| Crystal | Symmetry | Method | Remark | Formation energy [eV per atom] |
|---|---|---|---|---|
| Y4Cd2MgZnAs4O4 | I-42m | MS-PBEl | doubtful: it includes the strain energy of another functional's geometry | -1.83 |